DFT results

Within r2SCAN with HSE06 band edges, a Se substitutional on Sb in Ti2FePtSb2 (space group I-42d, no. 122) (growth conditions giving the lowest defect formation energy) (remark: further charges may be stable) is found to have a formation energy with Fermi level at valence band top (charge +1) of 0.89 eV and a formation energy with Fermi level at valence band top (charge 0) of 2.40 eV.